Simulation summary

With PBEsol ΔSCF on r2SCAN+rVV10 geometries, we obtain for a C atom (in C11H25HfN3; bonded to 3 H and N; 3.0 Å above the adsorbate-free surface's top heavy atom; one of 5 alike) of reacted HfCp(NMe2)3 (turned into C11H25HfN3 (with H2 from the slab, on O)) on hydroxylated α-quartz SiO₂(0001) (9.7 geminal OH/nm²) (coverage 0.70 per nm²) (remark: not checked against measurements; other products may be lower) a binding-energy shift of the C 1s photoelectron line from that of C with 3 H and one N as bonded neighbours in the gaseous HfCp(NMe2)3 precursor of 1.02 eV.
With r2SCAN+rVV10, we obtain for Pt adatom on a free-standing 1T-PtSe₂ monolayer containing a single top-layer Se vacancy (where it lands from above) (remark: this method missed its lab check) a height above the mid-plane of the sheet of 1.37 Å.
With DD-r2SCAN, we obtain for a complex of N incorporated on the O sublattice and H at an interstitial site in monoclinic InGaZnO₄ (IGZO) (P2/m) (with its cations ordered, in its lowest form at each charge) (remark: not checked against measurements) a lowest eigenvalue of the elastic dipole tensor in charge state 0 (positive for lattice expansion) of 3.7 eV, a P2 (q = 0), elastic dipole tensor eigenvalue with P1 ≤ P2 ≤ P3 (positive for expansion) of 4.3 eV and a P1 in the 0 charge state (elastic dipole principal values ordered P1 ≥ P2 ≥ P3, positive for dilatation of the crystal) of 6.8 eV.
With r2SCAN, we obtain for an O atom (bonded to 4 In; 3.21 Å from the defect) at interstitial H (charge -1; as H on metal; nearest metals In at 1.8 Å, In at 1.9 Å, In at 3.2 Å, In at 3.3 Å and In at 3.4 Å) in a-In₂O₃ (remark: not checked against measurements; a learned potential made the glass; usually not the lowest form at this charge; includes a lasting rearrangement of the glass; without the cell's charged background, about 0.2 eV higher per unit of positive charge; with the core hole its sign may differ) an O 1s binding energy shift in the initial-state approximation, relative to the O mean in the pristine film of 0.07 eV and an initial-state contribution to the O 1s binding energy shift, referenced to the same atom with no defect present of 0.12 eV.
Calculations on polar Pca2₁ Hf₀.₅Zr₀.₅O₂ containing Y on 6.25% of cation sites together with compensating O-site vacancies on 1.56% of O sites (clamped to the polar phase's (111) plane at +3% biaxial strain, in its own lowest orientation, one quasi-random Hf15Zr15Y2O63 cell) with PBEsol (remark: not checked against measurements) yield a minimum pseudocubic lattice parameter of 5.118 Å, a bpc (apc ≤ bpc ≤ cpc) of 5.128 Å and a longest cell edge in the pseudocubic setting of 5.311 Å.
With detailed balance with unit sticking on rev-vdW-DF2, we obtain for cyclo[C(CCH)CHCHCHCHCH] adsorbed on Mo(110) (remark: this method missed its lab check on binding energies) a common logarithm of the desorption rate coefficient k_des in s⁻¹ at 200 °C of -40.7, a common logarithm of the desorption rate coefficient k_des in s⁻¹ at 300 °C of -30.2 and a common logarithm of the desorption rate coefficient k_des in s⁻¹ at 400 °C of -22.8.
Calculations on the fourth intermediate in the aqueous cleavage of the Si-N bond of SiH2(NH2)-NHSiH3 (a cluster model of hydrogen-rich nitride or polysilazane) by F⁻ (3 further explicit waters, etchant at 1 mol/L, associative path; at this point: adduct) with B3LYP-D4/C-PCM yield a Si-N bond distance (bond to the leaving group) of 2.086 Å.
Calculations on cleavage of free ZrCl₃(NCO)⁺ into ZrCl₃ and NCO with the charge remaining on ZrCl₃ with ωB97M-V//ωB97X-D3(BJ) (remark: not checked against measurements) yield a reaction energy for dissociation at 0 K of 1.90 eV.
Calculations on an O atom (bonded to 1 Ga and 3 Zn; to 1 Ga and 2 Zn without the defect; 2.78 Å from the defect) at an O vacancy holding two H (charge 0; as two H on metals; the missing O was bonded to 2 Ga and 1 Zn; nearest metals Ga at 1.8 Å, Zn at 2.0 Å, Zn at 2.5 Å, Zn at 2.6 Å and Zn at 3.5 Å) in amorphous Ga-Zn-O with Ga:Zn = 1:2 with LAK on r2SCAN geometries (remark: such values missed their lab check; a learned potential made the glass; includes a lasting rearrangement of the glass) yield a ¹⁷O C_Q of 2.59 MHz.
With PBEsol on HSE06 geometries, we obtain for a complex of an O interstitial and an O interstitial in monoclinic hafnium dioxide (P2₁/c) (charge +1, spin 1/2, about C1 symmetry, nucleus: O with 1 O at 1.37 Å and 3 Hf at 2.18 to 2.35 Å, 1.37 Å from the atom with the most spin) a ¹⁷O A_iso of -8.74 MHz, an A_dip(¹⁷O) (A∥ = A_iso + 2A_dip) of -25.1 MHz, an oxygen-17 quadrupole coupling constant (QCC) of -14.4 MHz and an integrated spin magnetization in the atom's Voronoi volume of 0.134 electrons.
With optB88-vdW//r2SCAN+rVV10, we obtain for dichlorobis(cyclopentadienyl)hafnium adsorbed on a full inhibitor layer of acetylacetone (enol) (bound by Hacac → C5H7O2* + ½ H2; 2.7 per nm²) on bare W(110) (1.48 nm² cell) (remark: not checked against measurements) a molecular E_ads, negative for exothermic adsorption of -0.66 eV.
Calculations on germanium (space group Fd-3m) substitutionally doped with bismuth to 6.8×10²⁰ atoms/cm³ (1.56 atomic percent) (periodic array of neutral dopants, at the undoped r2SCAN lattice, no spin-orbit coupling, conduction band edge taken at L) with HSE06 on r2SCAN geometries (remark: this method missed its lab check) yield a BM shift (undoped host, RBA, same electron density n) of 0.461 eV, a m*e,opt of the undoped host in the RBA at matched carrier density of 0.167 m_0 and an unscreened ħω_p (undoped host, rigid bands, same electron concentration) of 2.37 eV.
Calculations on the reaction B-O + HF → B-F + H-O of one molecule with one B-O bond in borophosphosilicate glass (Si₂₈B₆P₄O₇₅, B:P:Si = 3:2:14) (at one 1.35 Å bond picked for a low product, with the attacked B bonded to 3 O, and the leaving O to 1 B and 1 Si at an angle of 134° to the bond) with r2SCAN+rVV10 (remark: the glass is a bond-switching model; the attacked bond doesn't fully break) yield a transition-state ΔZPE with respect to the free molecule and the bare glass of -0.01 eV and a ZPE correction to ΔE_rxn (relative to the separated gas molecule and glass) of 0.07 eV.
With RPBE//rev-vdW-DF2, we obtain for conversion of surface-bound cyclo[C(CHCH₃)CHCHCHCH] to cyclo[C(CHCH₂)CHCHCHCH] by O adatoms, with OH* as co-product, on Co(0001) (remark: not checked against measurements) a ΔE_rxn (species adsorbed separately) of 0.21 eV.
Calculations on Al substituting for Hf in a stack of amorphous HfO₂ sandwiched between Ti₃AlC(001) electrodes (2.9 Å from the electrode's outer plane at interface 1, at a site bonded to 1 Al + 5 O, 7.2×10¹³ per cm²) with HSE06 (remark: one site in one model; run without spin) yield a number of electrons transferred from the defect to the electrode (Bader) of -0.68 and a charge state of the Al atom by Bader charge partitioning of 2.56 e.
With ωB97M-V//ωB97X-D3(BJ), we obtain for the gas-phase dissociative ionization e⁻ + NO → N⁺ + O + 2 e⁻ (remark: not checked against measurements) a reaction threshold energy from thermochemistry at 0 K of 21.09 eV.
Calculations on the fluorite CoSi₂ Σ11 (113)[1-10] symmetric tilt boundary with Al replacing Si (1.07 solute atoms per nm²) with PBEsol (remark: not checked against measurements) yield a segregation energy at the most favourable site relative to the corresponding bulk CoSi₂ site, negative if bound of -0.58 eV.
With r2SCAN+rVV10, we obtain for Sb_5/GaN(10-10) (clean surface) (unreacted with the surface) (remark: this method missed its lab check; a larger cell may hold a lower, longer shape) an energy of the heaped or upright form less the flat-lying form of 1.05 eV.
With transition-state theory on rev-vdW-DF2//r2SCAN+rVV10, we obtain for the reaction C4H9S* + H2O → BuSH + OH* at a full inhibitor layer of butanethiol (bound by BuSH + OH* → C4H9S* + H2O; 5.6 per nm²) on Cu₂O(100) with 5.6 bridging OH/nm² (model of native copper oxide) (1.43 nm² cell, gas at 10 Pa) (remark: r2SCAN+rVV10 missed its lab check on layers' densities and losses) an Arrhenius Ea of the reaction from the adsorbed state at 250 °C of 1.91 eV, a lg(k/s⁻¹) for the reaction starting from the adsorbed state, 250 °C of -8.7 and a log10 of the reaction probability per surface collision at 250 °C of -21.7.
With rev-vdW-DF2, we obtain for the reaction Al(CH3CH(CH2)CH3)2Cl* → Al(CH3CH(CH2)CH3)Cl* + CH3CH(CH2)CH3* on Al-terminated Al3Ti(110) (remark: this method puts whole depositions too far uphill) a ΔE_rxn (species adsorbed separately) of -0.17 eV.
Calculations on a free-standing (100) slab of tetragonal (P42/nmc) Hf₀.₅Zr₀.₅O₂ with 8 cation layers (indexed on a 3.6 × 3.6 × 5.2 Å cell, Hf and Zr in alternate planes, with 5 H2O taken up on each face per 37 Å² cell) with one-shot HSE06 on r2SCAN+rVV10 orbitals and geometries (remark: this method missed its lab check; some molecules are loosely bound and turn easily; sensitive to the arrangement of H; the k-mesh can miss a band edge) yield a bulk-referenced ionization potential on the side with the higher vacuum level of 6.92 eV and a bulk-referenced ionization potential on the side with the lower vacuum level of 6.25 eV.
Calculations on the reaction N-H* + MoCl5 → N-MoCl4* + HCl at a full inhibitor layer of 2,2,6,6-tetramethyl-3,5-heptanedione (enol) (bound by Hthd + NH2* → C11H19O2* + NH3; 1.7 per nm²) on amorphous Si₃N₄ with 4.3×10¹⁴ cm⁻² NH₂ and 4.3×10¹⁴ cm⁻² NH (1.16 nm² cell, gas at 10 Pa) with transition-state theory on optB88-vdW//r2SCAN+rVV10 (remark: not checked against measurements; a higher saddle may lie on the way; from a constrained structure, not a true saddle; its edge-sharing tetrahedra may be unusually reactive; its electronic state is in doubt; one patch of a glass that a learned potential made; the slab has a lower form; with estimated vibrations) yield an Arrhenius Ea of the reaction from the adsorbed state at 400 °C of 1.86 eV and a lg(k/s⁻¹) for the reaction starting from the adsorbed state, 400 °C of -3.4.
With r2SCAN, we obtain for an O atom (bonded to 2 In and 1 Ga; 3.09 Å from the defect) at an O vacancy (charge +2; the missing O was bonded to 2 In and 2 Ga; nearest metals In at 2.2 Å, In at 2.5 Å, Ga at 2.5 Å, Ga at 2.6 Å and In at 3.0 Å) in amorphous 2:1:1 indium-gallium-zinc oxide (remark: not checked against measurements; a learned potential made the glass; includes a lasting rearrangement of the glass; without the cell's charged background, about 0.2 eV higher per unit of positive charge; with the core hole its sign may differ) an O 1s binding energy shift in the initial-state approximation, relative to the O mean in the pristine film of 0.27 eV and an initial-state contribution to the O 1s binding energy shift, referenced to the same atom with no defect present of 0.18 eV.
Calculations on interstitial H in amorphous In-Ga-Zn-O with an In:Ga:Zn atomic ratio of 3:1:2 (168-atom sample no. 6) with HISS (remark: a learned potential made the glass; the activation energy is too high, to judge by measurements; the highest saddle's energy is only estimated; corrected for the glass's own relaxation) yield a long-range migration enthalpy Em from the ground-state site, q = +1 of 1.25 eV.
With B2GP-PLYP-D3(BJ)//ωB97X-D3(BJ), we obtain for the gas-phase dissociation Al(vinyl)Cl → Al(vinyl) + Cl (remark: not checked against measurements) a BDE(0 K) of 3.58 eV.
With optB88-vdW//PBE0-D3(BJ), we obtain for the gas-phase reaction WOI → WI + O (remark: not checked against measurements) a ΔrH(298 K) of 765.3 kJ/mol.
Calculations on the aqueous equilibrium [MoO3(OH)]⁻ + C6H6O2 ⇌ [MoO2(C6H4O2)(OH)(H2O)]⁻ (ligand, in any protonation state: catecholate) with r2SCAN-D4/SMD//B3LYP-D4 with no outer waters (remark: not checked against measurements, and ωB97M-V/SMD's mean absolute error on binding constants is 8.1 log units) yield a log K at 25 °C of 1.6.
With r2SCAN on HSE06 geometries, we obtain for a complex of C incorporated on the Al sublattice and the O vacancy in α-aluminium oxide (R-3c) (charge 0, spin 1/2, about C1 symmetry, nucleus: C with 2 O at 1.47 Å and 1 Al at 2.23 Å, part of the defect and with the most spin) (remark: this charge is never the stable one) an integrated spin magnetization in the atom's Voronoi volume of 0.756 electrons.
With HSE06, we obtain for t-phase (P42/nmc) ZrO₂ with Si dopants on 12.5% of cation sites filling adjacent cation planes in turn, planes normal to c in the polar phase (stress-free, Zr28Si4O64 cell) (remark: not checked against measurements; the tetragonal cell is distorted, and is tetragonal only on average) a ⟨ε∞⟩ of 4.53.
Calculations on the ligand transfer F* + SiCl4 → Cl* + SiFCl3, which hands Cl to a top Y atom (originally bonded to 8 F) on YF₃(010) (1.66 nm² cell) with ωB97M-V//r2SCAN+rVV10 (remark: not checked against measurements) yield a ΔE_ads before reaction (negative if bound) of -0.55 eV, a reaction energy from the separated reactants to the separated products of -0.44 eV, an energy of the adsorbed product state with respect to the separated reactants of -1.01 eV and a desorption energy (E_des) of the gas-phase product of 0.57 eV.
With scalar-relativistic Hartree-Fock, we obtain for a neutral Ru atom interacting with a neutral Sn atom in vacuum (lowest electronic state found, spin-unrestricted) (remark: unlike r2SCAN's) a number of spin-up minus spin-down electrons with the atoms 0.45 Å apart of 6, a number of spin-up minus spin-down electrons with the atoms 0.6 Å apart of 0.00, a number of spin-up minus spin-down electrons with the atoms 1.3 Å apart of 2, a number of spin-up minus spin-down electrons with the atoms 1.4 Å apart of 2, a number of spin-up minus spin-down electrons with the atoms 1.5 Å apart of 4 and a number of spin-up minus spin-down electrons with the atoms 1.6 Å apart of 2.
With harmonic transition-state theory on rev-vdW-DF2, we obtain for the reaction SiCl* → Cl* + Si* on Sc/Si-terminated ScSi(010) (axes c < a < b) (remark: this method missed its lab check on barriers; the program warned about an electronic state) a log10 of the backward rate constant in site⁻¹ s⁻¹ at 300 °C and unit coverages of 2.1.